Calculated properties

Q: What does r2SCAN+rVV10 give for a neutral Te vacancy defect in Lu$_2$Te$_3$ (lutetium sesquitelluride) (space group R$\bar{3}$, no. 148) (30-atom cell, Te-rich growth conditions) (remark: doubtful: it includes the strain energy of another functional's geometry)?
A: The energy of formation is 4.4 eV.

Q: What does r2SCAN give for a neutral Ga vacancy defect in GaIn$_3$Mg$_2$O$_8$ (space group R$\bar{3}$m, no. 166) (56-atom simulation cell, with respect to the elemental phases)?
A: The energy of formation is 9.4 eV.

Task: estimate the rMS-RPBEl result for a neutral Mg vacancy defect in Zn$_3$Pd$_2$PtMg$_3$ (space group P$\bar{6}$2m, no. 189) (27-atom simulation cell, with respect to the elemental phases) (remark: doubtful: it includes the strain energy of another functional's geometry).
Answer: energy of formation 1.3 eV

Q: What does r2SCAN+SOC give for a neutral Sc vacancy (site 3 of 3) in Sc5Se4S (space group Immm) (30-atom cell, from the pure elements) (remark: doubtful: it includes the strain energy of another functional's geometry)?
A: The energy of formation is 0.5 eV.

Task: estimate the rMS-RPBEl result for a neutral Zr-on-Ni antisite (6-fold site) in Ni$_8$ZrLaB$_2$ (space group P6/mmm, no. 191) (36-atom simulation cell, with respect to the elemental phases) (remark: doubtful: it includes the strain energy of another functional's geometry).
Answer: energy of formation 0.2 eV

Q: What does HSE06 give for neutral antisite Se on the Sn sublattice (next to 2 S, 2 Se and 2 Te) in monoclinic Sn₂SSeTe₂ (space group C2/m) (supercell size: 36 atoms, reference: pure elements) (remark: doubtful: it includes the strain energy of another functional's geometry)?
A: The energy of formation is 2.1 eV.

Q: What does r2SCAN give for a neutral Ag vacancy defect (site 1 of 2) in Zn$_3$Ag$_4$ (space group I4/mmm, no. 139) (35-atom cell, Zn-rich growth conditions)?
A: The energy of formation is 0.5 eV.

Q: What does rVV10 give for a neutral I vacancy defect in CoTeI (space group Pmmn, no. 59) (24-atom simulation cell, with respect to the elemental phases)?
A: The energy of formation is 2.1 eV.

Task: estimate the PBEsol result for a neutral H vacancy in K2MgCoH6 (space group P-3) (30-atom cell, from the pure elements).
Answer: energy of formation 0.5 eV

Task: estimate the r2SCAN+SOC result for a neutral Sn-on-Ga antisite in SnGaZr$_4$C$_2$ (space group P$\bar{6}$m2, no. 187) (32-atom simulation cell, with respect to the elemental phases) (remark: doubtful: it includes the strain energy of another functional's geometry).
Answer: energy of formation -0.3 eV

Q: What does HSE06 give for a neutral Ba-on-Zr antisite in TaZr$_2$Ba$_3$O$_9$ (space group P$\bar{3}$m1, no. 164) (30-atom simulation cell, with respect to the elemental phases) (remark: doubtful: it includes the strain energy of another functional's geometry)?
A: The energy of formation is 2.3 eV.

Task: estimate the PBEsol result for a neutral Cr vacancy defect (site 1 of 2) in Cr$_2$Ta$_4$C$_3$ (space group P3m1, no. 156) (36-atom simulation cell, with respect to the elemental phases).
Answer: energy of formation 3.7 eV

Q: What does LDA give for a neutral As vacancy defect (site 2 of 3) in Al$_4$Ga$_2$As$_3$Sb$_3$ (space group Pm, no. 6) (24-atom simulation cell, with respect to the elemental phases) (remark: doubtful: it includes the strain energy of another functional's geometry)?
A: The energy of formation is 3.5 eV.

Q: What does PET-OMat-S (machine-learned potential) give for a neutral Ge vacancy defect (site 3 of 4) in Ni$_3$CoGe$_4$ (space group Pm, no. 6) (32-atom simulation cell, with respect to the elemental phases)?
A: The energy of formation is 2.3 eV.

Task: estimate the PBEsol result for a neutral In vacancy defect in InZr$_2$ScN (space group P4/mmm, no. 123) (30-atom simulation cell, with respect to the elemental phases).
Answer: energy of formation 3.4 eV

Task: estimate the SevenNet-l3i5 (machine-learned potential) result for a neutral B-on-Si antisite in Ni$_6$BSi$_2$ (space group P31m, no. 157) (27-atom simulation cell, with respect to the elemental phases).
Answer: energy of formation 1.3 eV